compound & symmetry & theory & nearest neighbours (Cr–Cr) [Å] & nearest neighbours (Cr–Si) [Å] & nearest neighbours (Cr–Ga) [Å] \\
\hline
Cr6GaSi & Pm-3 & r²SCAN & 2.26 & 2.58 & 2.60 \\